GGA-PBEsol predicts that HgHfCl₆ (No. 148) (uniaxial strain ∥ [0001]: +3%) has a mean atomic volume of 25 A^3/atom.
PET-MAD-S 1.6 (machine-learned potential) predicts that ordered Cd₀.₅Hg₀.₅Te (No. 160) (remark: without LO-TO splitting) has a highest-frequency Γ mode without LO–TO splitting of 147 1/cm.
SevenNet-l3i5 (machine-learned potential) predicts that Zr₃TiC (No. 221) has a longitudinal acoustic velocity (polycrystalline average) of 5.851 km/s, a polycrystalline transverse sound velocity of 2.764 km/s and an elastic-constant Debye temperature TD of 345.1 K.
HSE predicts that CdPb2HgS3Se (Pm) has a Pb-site bond length averaged over the 4 nearest neighbours of 2.948 Å.
DFT-LDA predicts that Ta₂AlGaB₂ (No. 6) has an electronic density of states near the Fermi level (within about 0.4 eV) of 0.365 states/eV per atom and an enthalpy of mixing ΔH_mix from the Cmcm end members TaAlB and TaGaB of -2.345 meV per atom.
RPA@r²SCAN gives Sc2GaAlN4 (P3m1) a heat of formation of -1.4 eV/atom.
GGA-PBEsol predicts that In3GaSb4 (P-43m) has a mean atomic volume of 33 A^3/atom.
MACE-MPA-0+D3(BJ) (machine-learned potential) predicts that Al₂S₂Se (No. 44) has a bulk elastic modulus of 47 GPa.
GGA-PBEsol gives IrNiSn₄ (No. 166) a heat of formation of -0.3 eV/atom.
GGA-PBEsol predicts that Ba₂BiSbO₂Te₃ (No. 8) (remark: doubtful) has a CBM effective mass of 0.24 mₑ.
HSE gives Sr₄ZnIn (No. 123) (uniaxial strain ∥ [001]: -1.2%) an electronic density of states near the Fermi level (within about 0.2 eV) of 0.672 states/eV per atom, a strain energy per atom of 0.391 meV per atom and a uniaxial tensile stress (negative in compression) of -0.250 GPa.
AM05 gives MnAgZnIn (No. 99) (-2.25% strain along the [110] axis, no transverse cell relaxation) a magnetic moment per atom of 0.7 μB/atom.